Calculated properties

A Zn atom (bonded to 4 O; 3.89 Å from the defect) at an O vacancy holding one H (charge +1; as H on metal; the missing O was bonded to 1 In, 1 Ga and 2 Zn; nearest metals Ga at 1.7 Å, In at 2.2 Å, Zn at 2.9 Å, Zn at 3.0 Å and Zn at 3.0 Å) in a-In–Ga–Zn–O with cation ratio In:Ga:Zn = 3:1:2 was studied in r²SCAN (remark: not checked against measurements; a learned potential made the glass; includes a lasting rearrangement of the glass; without the cell's charged background, about 0.2 eV higher per unit of positive charge; with the core hole its sign may differ), where its initial-state Zn 1s core-level shift (CLS) from the mean Zn binding energy in the defect-free film equals -0.10 eV and its initial-state Zn 1s core-level binding energy shift relative to the same atom in the defect-free structure equals -0.47 eV.
A Zn atom (bonded to 4 O; 3.79 Å from the defect) at an O vacancy holding one H (charge -1; as H on metal; the missing O was bonded to 1 In and 2 Zn; nearest metals In at 1.7 Å, Zn at 1.8 Å, Zn at 1.9 Å, Zn at 2.5 Å and Zn at 3.2 Å) in low-density amorphous structure of InGaZnO4 at 5.24 grams per cubic centimetre was studied in r²SCAN (remark: not checked against measurements; a learned potential made the glass; metals trap two of the electrons, and in HSE06 such forms are almost never as stable as charge +1; without the cell's charged background, about 0.2 eV higher per unit of positive charge; with the core hole its sign may differ), where its initial-state Zn 1s core-level shift (CLS) from the mean Zn binding energy in the defect-free film equals -0.21 eV and its initial-state Zn 1s core-level binding energy shift relative to the same atom in the defect-free structure equals 0.02 eV.
A Zn atom (bonded to 5 O; 3.37 Å from the defect) at an O vacancy (charge 0; the missing O was bonded to 1 In and 3 Zn; nearest metals In at 1.7 Å, Zn at 1.8 Å, Zn at 1.9 Å, Zn at 2.3 Å and Zn at 3.4 Å) in a-In-Zn-O (cation ratio In:Zn = 1:3) was studied in r²SCAN (remark: not checked against measurements; a learned potential made the glass; with the core hole its sign may differ), where its initial-state Zn 1s core-level shift (CLS) from the mean Zn binding energy in the defect-free film equals -0.07 eV and its initial-state Zn 1s core-level binding energy shift relative to the same atom in the defect-free structure equals 0.02 eV.
A Zn atom (bonded to 5 O; 3.65 Å from the defect) at an O vacancy (charge 0; the missing O was bonded to 2 In and 2 Zn; nearest metals Zn at 1.7 Å, In at 1.8 Å, In at 2.1 Å, Zn at 2.9 Å and Zn at 3.5 Å) in a-In-Zn-O (cation ratio In:Zn = 1:2) was studied in r²SCAN (remark: not checked against measurements; a learned potential made the glass; it may ionize in a larger cell; with the core hole its sign may differ), where its initial-state Zn 1s core-level shift (CLS) from the mean Zn binding energy in the defect-free film equals -0.03 eV and its initial-state Zn 1s core-level binding energy shift relative to the same atom in the defect-free structure equals 0.01 eV.
Within r²SCAN, a Zn atom (bonded to 4 O; to 5 O without the defect; 3.52 Å from the defect) at an O vacancy holding two H (charge 0; as two H on metals; the missing O was bonded to 3 In and 1 Zn; nearest metals Zn at 1.9 Å, In at 2.1 Å, In at 2.2 Å, In at 2.7 Å and Zn at 3.2 Å) in a-In-Zn-O (cation ratio In:Zn = 1:1) (remark: not checked against measurements; a learned potential made the glass; with the core hole its sign may differ) is found to have an initial-state Zn 1s core-level shift (CLS) from the mean Zn binding energy in the defect-free film of -0.27 eV and an initial-state Zn 1s core-level binding energy shift relative to the same atom in the defect-free structure of 0.02 eV.
Within r²SCAN, a Zn atom (with a share of the trapped electrons; neighbours O at 1.88, 1.92, 1.98 and 2.06 Å; nearest metal In at 2.99 Å; 2.23 Å from the defect) at an O vacancy (charge 0; the missing O was bonded to 3 In and 1 Zn; nearest metals In at 1.7 Å, In at 1.9 Å, Zn at 2.2 Å, In at 2.7 Å and In at 3.5 Å) in a-In–Ga–Zn–O with cation ratio In:Ga:Zn = 5:1:3 (remark: not checked against measurements; a learned potential made the glass; with the core hole its sign may differ) is found to have an initial-state Zn 1s core-level shift (CLS) from the mean Zn binding energy in the defect-free film of 0.22 eV and an initial-state Zn 1s core-level binding energy shift relative to the same atom in the defect-free structure of 0.33 eV.
Within r²SCAN, a Zn atom (bonded to 4 O; 3.99 Å from the defect) (the higher in shift of 2 such) at interstitial H (charge -1; as H on metal; nearest metals Zn at 1.6 Å, Zn at 1.7 Å, Zn at 2.7 Å, Zn at 2.7 Å and Zn at 2.8 Å) in a-In-Zn-O (cation ratio In:Zn = 1:5) (remark: not checked against measurements; a learned potential made the glass; usually not the lowest form at this charge; without the cell's charged background, about 0.2 eV higher per unit of positive charge; with the core hole its sign may differ) is found to have an initial-state Zn 1s core-level shift (CLS) from the mean Zn binding energy in the defect-free film of 0.21 eV and an initial-state Zn 1s core-level binding energy shift relative to the same atom in the defect-free structure of 0.06 eV.
Within r²SCAN, a Zn atom (bonded to 4 O and 1 H; to 5 O without the defect; 2.11 Å from the defect) at an O vacancy holding two H (charge +2; as one H on metal and a hydroxyl; the missing O was bonded to 2 Ga and 2 Zn; nearest metals Ga at 1.8 Å, Zn at 2.2 Å, Ga at 2.3 Å, Zn at 2.5 Å and Ga at 3.2 Å) in a-Ga-Zn-O (cation ratio Ga:Zn = 5:1) (remark: not checked against measurements; a learned potential made the glass; without the cell's charged background, about 0.2 eV higher per unit of positive charge; with the core hole its sign may differ) is found to have an initial-state Zn 1s core-level shift (CLS) from the mean Zn binding energy in the defect-free film of -0.17 eV and an initial-state Zn 1s core-level binding energy shift relative to the same atom in the defect-free structure of -0.12 eV.